{"formula": "clean Si(100)-p(2×2) buckled-dimer surface after addition of 1.7 HCl per nm²", "case": "recoil ejection of Cl from the surface, outermost Cl atom with 1 Cl-Si bond to the surface, 5.04 eV recoil along the outward surface normal, 1.18 nm² cell, 0 K, single trajectory", "xc": "r²SCAN molecular dynamics", "normal translational energy En of Cl at time 10.16 fs [eV]": 4.11, "normal translational energy En of Cl at time 22.47 fs [eV]": 2.78, "normal translational energy En of Cl at time 35.67 fs [eV]": 1.82, "normal translational energy En of Cl at time 55.47 fs [eV]": 1.02, "normal translational energy En of Cl at time 77.47 fs [eV]": 0.72}